First-principles data

CsAuCaTe2 [Cmme] by HSE06 (remark: without LO-TO splitting) -> highest-frequency Γ mode without LO–TO splitting 227 cm-1
tetragonal Li2CsI3 [#115], 4 GPa by r2SCAN+D4 (remark: without LO-TO splitting) -> highest-frequency Γ mode without LO–TO splitting 399 cm-1
trigonal ZrGe2O6 [#162] by PBEsol (remark: without LO-TO splitting) -> highest-frequency Γ mode without LO–TO splitting 744 cm-1
tetragonal LaIrGa3 [#107] by SOGGA (remark: without LO-TO splitting) -> highest-frequency Γ mode without LO–TO splitting 241 cm-1
tetragonal MgSc3Ru2 [#123] by r²SCAN (remark: without LO-TO splitting) -> highest-frequency Γ mode without LO–TO splitting 309 cm-1
trigonal La4Lu2O9 [#156] by PBEsol (remark: without LO-TO splitting) -> highest-frequency Γ mode without LO–TO splitting 566 cm-1
tetragonal TiIn3 [#139] by HSE06 (remark: without LO-TO splitting) -> highest-frequency Γ mode without LO–TO splitting 199 cm-1
trigonal ReMoS3Te [#156], 1.5 GPa by rVV10 (remark: without LO-TO splitting) -> highest-frequency Γ mode without LO–TO splitting 433 cm-1
Y6Zn3AlGa2 [Immm] by PBEsol (remark: without LO-TO splitting) -> highest-frequency Γ mode without LO–TO splitting 258 cm-1
α-MgCl2 [#166] by rVV10 (remark: without LO-TO splitting) -> highest-frequency Γ mode without LO–TO splitting 334 cm-1
orthorhombic Cd2HgS2Te [#44] by HSE06 (remark: without LO-TO splitting) -> highest-frequency Γ mode without LO–TO splitting 272 cm-1
tetragonal Ta5Mo [#123] by PET-MAD-S 1.6 (machine-learned potential) (remark: without LO-TO splitting) -> highest-frequency Γ mode without LO–TO splitting 192 cm-1
tetragonal Pd5Ni [#123] by HSE06 (remark: doubtful: the run may have ended in a false, metastable or unconverged electronic or spin state; without LO-TO splitting) -> highest-frequency Γ mode without LO–TO splitting 232 cm-1
rhombohedral ordered Cd0.5Zn0.5In2O4 [#160] by PBEsol (remark: without LO-TO splitting) -> highest-frequency Γ mode without LO–TO splitting 612 cm-1
trigonal Cs2LiInF6 [#164], [11-20]–[0001] shear strain: +2.25% by PET-OMAD-S (machine-learned potential) (remark: without LO-TO splitting) -> highest-frequency Γ mode without LO–TO splitting 503 cm-1
hexagonal Zr2Se [#194] by PBEsol (remark: without LO-TO splitting) -> highest-frequency Γ mode without LO–TO splitting 248 cm-1